With DD-RSH-CAM, we obtain for Nb on Al's site in ScAl7N8 in Cm (an ordered alloy, on the 2a site with 4 N neighbours at a mean 1.91 Å) (remark: less sure for a partly filled d or f shell) a (+/2+) CTL above the VBM of 3.27 eV, a (+/2+) CTL below the CBM of 2.73 eV, a (0/+) CTL above the VBM of 3.98 eV, a (0/+) CTL below the CBM of 2.03 eV, a (-/0) CTL above the VBM of 5.40 eV and a (-/0) CTL below the CBM of 0.61 eV.
Calculations on the C<sub>O</sub>–V<sub>O</sub> pair in beta-gallium oxide in C2/m (at O sites with 3 Ga neighbors (average 1.91 Å) and 4 Ga neighbors (average 2.01 Å), spin moment 0 μB in the +2 charge state and 1 μB in the +1 charge state, with the +2 charge state in a metastable structure) with HSE06 (remark: one charge is never the lowest (negative U)) yield a (+/2+) CTL above the VBM of 1.79 eV and a (+/2+) CTL below the CBM of 2.41 eV.
Calculations on Sr on Hf's site in HfO2 in Pca21 (net spin 1 μB at charge -1 and 0 μB at charge -2) with DD-r2SCAN (remark: one charge is never the lowest (negative U)) yield a (2-/-) CTL above the VBM of 1.50 eV and a (2-/-) CTL below the CBM of 5.37 eV.
With HSE06, we obtain for N<sub>O</sub> in zircon (ZrSiO<sub>4</sub>) (remark: an unsure finite-size correction; the carriers may be the host's own; a charge may not be stable; the host's gap may be too narrow; not checked against measurements) a (4+/5+) CTL above the VBM of 0.45 eV and a (4+/5+) CTL below the CBM of 6.01 eV.
Calculations on In<sub>La</sub> in bixbyite lanthanum oxide (lattice site of multiplicity 8 and Wyckoff letter a, bonded to 6 O, bond lengths averaging 2.45 Å) with HSE06 (remark: r2SCAN misplaces the host's 4f levels; the host's gap may be too narrow) yield a (2-/0) CTL above the VBM of 3.81 eV and a (2-/0) CTL below the CBM of 1.13 eV.
Calculations on K<sub>i</sub> in cubic scandium oxide with HSE06 (remark: the carriers may be the host's own; a lower state may be missing; the host's gap may be too narrow; this method missed its lab check) yield a (0/+) CTL above the VBM of 4.90 eV and a (0/+) CTL below the CBM of 0.81 eV.
With r2SCAN, we obtain for an extra W atom in hydrogenated amorphous silicon carbonitride (SiCN:H) with 39% H (mean over cells' lowest sites) (remark: not checked against measurements; the glass is a bond-switching model) a (+/2+) CTL above the VBM of 0.54 eV and a (0/+) CTL above the VBM of 0.93 eV.
Calculations on Ba<sub>Ga</sub> in ordered Ga<sub>0.5</sub>Al<sub>0.5</sub>Sb in P-4m2 (ordered alloy) with HSE06 (remark: spin-orbit coupling matters here, and is left out; may be too deep; not checked against measurements) yield a (-/0) CTL above the VBM of 0.34 eV and a (-/0) CTL below the CBM of 0.75 eV.